{"formula": "SiN* + * → N* + Si* on Al/Co-terminated CoAl(110), with * a surface site", "xc": "RPBE//rev-vdW-DF2", "activation barrier from the adsorbed reactant [eV]": 0.78}
{"formula": "m-HfO2", "case": "lanthanum–hydrogen complex (La_Hf–H_i), net spin 1 μB at charge +1 and 0 μB at charge 0, in a metastable form at charge 0", "xc": "r²SCAN", "remark": "one charge would lose its carrier to a band; from an extrapolated curve; such values missed their lab check", "relaxation energy (charge +1, from the geometry of charge 0) [eV]": 0.97, "Huang Rhys factor (charge +1, from the geometry of charge 0)": 37}
{"formula": "LaMg2Pd", "sg": "Cmcm", "case": "r2SCAN structure, axes a < c < b", "xc": "r2SCAN+SOC", "ballistic conductance per area (across the (111) plane) [×10¹⁵ S/m²]": 0.400}
{"formula": "amorphous ternary oxide containing indium and zinc in a mole ratio of 5 to 1", "case": "O atom (bonded to 3 In and 1 Zn; 2.82 Å from the defect) at an O vacancy holding two H (charge +2; as one H on metal and a hydroxyl; the missing O was bonded to 3 In; nearest metals In at 2.1 Å, In at 2.1 Å, In at 2.3 Å, In at 3.4 Å and In at 3.6 Å)", "xc": "LAK on r2SCAN geometries", "remark": "such values missed their lab check; a learned potential made the glass; includes a lasting rearrangement of the glass", "quadrupole coupling C_Q of ¹⁷O [MHz]": 2.82}
{"formula": "bare Ru(0001) surface", "case": "C atom (in CH3S; bonded to 3 H and S) of reacted MeSH (split into CH3S (on Ru) and H (on Ru)), coverage 0.99 per nm²", "xc": "PBEsol ΔSCF on r2SCAN+rVV10 geometries", "remark": "its lab check passed, but had no case like this; other products may be lower", "core-level C 1s binding energy (from the Fermi level, calibrated to one measured line) [eV]": 284.85}
{"formula": "monoclinic Ga2O3", "case": "nickel replacing gallium, charge -1, spin 1, on the Ga site with 6 O at a mean 2.00 Å, about Cs symmetry, nucleus: O with 3 Ga at 1.84 to 2.03 Å and 1 Ni at 2.06 Å, 2.06 Å from the atom with the most spin", "xc": "r2SCAN on HSE06 geometries", "quadrupole coupling eQVzz/h of ¹⁷O [MHz]": -2.95, "net spin on the atom (in its Voronoi cell) [electrons]": 0.048}
{"formula": "an O vacancy in amorphous In-Ga-Zn oxide (In:Ga:Zn = 2:1:1)", "case": "Fermi level at the conduction band minimum, against ½O2", "xc": "DD-PBE0", "remark": "a learned potential made the glass; not checked against measurements", "standard deviation over samples of the lowest formation energy plus long-range migration barrier (charge +2) [eV]": 0.27}
{"formula": "one Ta atom on free-standing monolayer 1H-WSe2 with two Se vacancies, one in each face and as close as they can be", "case": "at the transition state for passing through", "xc": "r2SCAN+rVV10", "distance from the sheet's mid-plane [Å]": 0.00, "Bader charge of Ta [e]": 1.31, "Hirshfeld moment of Ta [μB]": 0.16, "net spin moment [μB]": 1, "shortest Ta-Se distance [Å]": 2.44, "shortest Ta-W distance [Å]": 2.54}